DFT results

According to Boltzmann equation in r2SCAN+U, sodium molybdenum oxide (NaMoO2) [P6_3/mmc] (temperature: 300) has a mean phonon Γ/ω (r2SCAN+U, 300 K) of 1.4 % and a κC/(κP + κC) at T = 300 K (r2SCAN+U phonon BTE) of 2.10 %.
According to Boltzmann equation in r2SCAN+U, orthorhombic copper(II) tantalate (temperature: 300) has a mean phonon Γ/ω (r2SCAN+U, 300 K) of 2.0 % and a κC/(κP + κC) at T = 300 K (r2SCAN+U phonon BTE) of 6.80 %.
At the Boltzmann equation in r2SCAN+U level, GeVO4 [I4_1md] shows a mean phonon Γ/ω (r2SCAN+U, 300 K) of 1.5 %.
At the Boltzmann equation in r2SCAN+U level, CoPbGeO4 [P6_3] (temperature: 300) shows a mean phonon Γ/ω (r2SCAN+U, 300 K) of 5.5 % and a proportion of κ_lat carried by intermode tunnelling at 300 K calculated with r2SCAN+U of 50 %.
At the Boltzmann equation in r2SCAN+U level, AgPb2Mg2V3O12 [I41/acd] (temperature: 300) shows a mean phonon Γ/ω (r2SCAN+U, 300 K) of 4.8 % and a proportion of κ_lat carried by intermode tunnelling at 300 K calculated with r2SCAN+U of 59 %.
At the Boltzmann equation in r2SCAN+U level, vanadium difluoride [Pnma] (temperature: 300) shows a mean phonon Γ/ω (r2SCAN+U, 300 K) of 1.0 % and a κC/(κP + κC) at T = 300 K (r2SCAN+U phonon BTE) of 2.00 %.
At the Boltzmann equation in r2SCAN+U level, NaNi2O4 [P21/m] (temperature: 300) shows a mean phonon Γ/ω (r2SCAN+U, 300 K) of 1.2 % and a κC/(κP + κC) at T = 300 K (r2SCAN+U phonon BTE) of 3.17 %.
According to Boltzmann equation in r2SCAN+U, TaMoO4 [P2/c] (temperature: 300) has a mean phonon Γ/ω (r2SCAN+U, 300 K) of 1.1 % and a κC/(κP + κC) at T = 300 K (r2SCAN+U phonon BTE) of 1.80 %.
At the Boltzmann equation in r2SCAN+U level, terbium chromium tantalum oxide (Tb2CrTaO7) [P4_122] (temperature: 300) shows a mean phonon Γ/ω (r2SCAN+U, 300 K) of 6.7 % and a κC/(κP + κC) at T = 300 K (r2SCAN+U phonon BTE) of 57.98 %.
According to Boltzmann equation in r2SCAN+U, Sr16Cu8O23 [P-1] has a mean phonon Γ/ω (r2SCAN+U, 300 K) of 2.3 %.
At the Boltzmann equation in r2SCAN+U level, mullite-type Mn2BiO5 (temperature: 300) shows a mean phonon Γ/ω (r2SCAN+U, 300 K) of 1.4 % and a κC/(κP + κC) at T = 300 K (r2SCAN+U phonon BTE) of 8.47 %.
At the Boltzmann equation in r2SCAN+U level, sodium lead nickel oxide (Na2PbNiO4) [Pbcm] shows a mean phonon Γ/ω (r2SCAN+U, 300 K) of 2.6 %.
According to Boltzmann equation in r2SCAN+U, TaVO4 [I41md] has a mean phonon Γ/ω (r2SCAN+U, 300 K) of 1.7 %.
At the Boltzmann equation in r2SCAN+U level, Zn2CuAs2O6 [Pbam] (temperature: 300) shows a mean phonon Γ/ω (r2SCAN+U, 300 K) of 4.8 % and a proportion of κ_lat carried by intermode tunnelling at 300 K calculated with r2SCAN+U of 27 %.
According to Boltzmann equation in r2SCAN+U, copper molybdenum oxide (Cu2MoO4) [R-3] (temperature: 300) has a mean phonon Γ/ω (r2SCAN+U, 300 K) of 22.2 %.
At the Boltzmann equation in r2SCAN+U level, potassium manganese iron oxide (K2Mn3Fe2O10) [C2/m] (temperature: 300) shows a mean phonon Γ/ω (r2SCAN+U, 300 K) of 1.5 % and a κC/(κP + κC) at T = 300 K (r2SCAN+U phonon BTE) of 8.51 %.
At the Boltzmann equation in r2SCAN+U level, vanadium(IV) oxide [Pbca] (temperature: 300) shows a mean phonon Γ/ω (r2SCAN+U, 300 K) of 1.4 % and a κC/(κP + κC) at T = 300 K (r2SCAN+U phonon BTE) of 4.91 %.
At the Boltzmann equation in r2SCAN+U level, lanthanum cobalt niobium oxide (La3Co2NbO9) [P2_1/c] (temperature: 300) shows a mean phonon Γ/ω (r2SCAN+U, 300 K) of 3.1 % and a κC/(κP + κC) at T = 300 K (r2SCAN+U phonon BTE) of 25.00 %.
According to Boltzmann equation in r2SCAN+U, zinc nickel oxide (ZnNi2O4) [I4_1/a] (temperature: 300) has a mean phonon Γ/ω (r2SCAN+U, 300 K) of 1.0 % and a proportion of κ_lat carried by intermode tunnelling at 300 K calculated with r2SCAN+U of 2 %.
According to Boltzmann equation in r2SCAN+U, PbNi2V2O8 [I41cd] (temperature: 300) has a mean phonon Γ/ω (r2SCAN+U, 300 K) of 2.2 % and a proportion of κ_lat carried by intermode tunnelling at 300 K calculated with r2SCAN+U of 22 %.
According to Boltzmann equation in r2SCAN+U, Ba2CuWO6 [I4/mmm] (temperature: 300) has a mean phonon Γ/ω (r2SCAN+U, 300 K) of 2.1 % and a κC/(κP + κC) at T = 300 K (r2SCAN+U phonon BTE) of 5.94 %.
At the Boltzmann equation in r2SCAN+U level, sodium vanadium oxide (Na2VO3) [Cmc2_1] (temperature: 300) shows a mean phonon Γ/ω (r2SCAN+U, 300 K) of 3.4 % and a κC/(κP + κC) at T = 300 K (r2SCAN+U phonon BTE) of 14.01 %.
According to Boltzmann equation in r2SCAN+U, monoclinic copper monoxide (temperature: 300) has a mean phonon Γ/ω (r2SCAN+U, 300 K) of 0.9 % and a κC/(κP + κC) at T = 300 K (r2SCAN+U phonon BTE) of 0.36 %.
According to Boltzmann equation in r2SCAN+U, rubidium cobalt manganese oxide (RbCoMn2O6) [P-31m] (temperature: 300) has a mean phonon Γ/ω (r2SCAN+U, 300 K) of 0.7 % and a κC/(κP + κC) at T = 300 K (r2SCAN+U phonon BTE) of 1.19 %.
According to Boltzmann equation in r2SCAN+U, V3Mn2Pb2NaO12 [I4_1/acd] (temperature: 300) has a mean phonon Γ/ω (r2SCAN+U, 300 K) of 5.6 % and a proportion of κ_lat carried by intermode tunnelling at 300 K calculated with r2SCAN+U of 67 %.
At the Boltzmann equation in r2SCAN+U level, pyrochlore Lu2V2O7 [Fd-3m] (temperature: 300) shows a mean phonon Γ/ω (r2SCAN+U, 300 K) of 14.2 %.
According to Boltzmann equation in r2SCAN+U, sodium nickel hafnium oxide (Na2NiHfO4) [P2/c] (temperature: 300) has a mean phonon Γ/ω (r2SCAN+U, 300 K) of 2.0 %.
According to Boltzmann equation in r2SCAN+U, iron aluminum fluoride (FeAlF5) [Cmcm] (temperature: 300) has a mean phonon Γ/ω (r2SCAN+U, 300 K) of 4.7 % and a κC/(κP + κC) at T = 300 K (r2SCAN+U phonon BTE) of 17.80 %.
At the Boltzmann equation in r2SCAN+U level, BiNiO3 [P-1] (temperature: 300) shows a mean phonon Γ/ω (r2SCAN+U, 300 K) of 2.7 % and a proportion of κ_lat carried by intermode tunnelling at 300 K calculated with r2SCAN+U of 12 %.
According to Boltzmann equation in r2SCAN+U, calcium vanadium oxide (CaV2O5) [Pmmn] (temperature: 300) has a mean phonon Γ/ω (r2SCAN+U, 300 K) of 1.6 % and a κC/(κP + κC) at T = 300 K (r2SCAN+U phonon BTE) of 4.73 %.
According to Boltzmann equation in r2SCAN+U, strontium nickel oxide (Sr6Ni5O15) [R32] (temperature: 300) has a mean phonon Γ/ω (r2SCAN+U, 300 K) of 3.7 % and a κC/(κP + κC) at T = 300 K (r2SCAN+U phonon BTE) of 22.88 %.
According to Boltzmann equation in r2SCAN+U, AlFeMn4K2O12 [C2/m] (temperature: 300) has a mean phonon Γ/ω (r2SCAN+U, 300 K) of 1.1 % and a κC/(κP + κC) at T = 300 K (r2SCAN+U phonon BTE) of 3.29 %.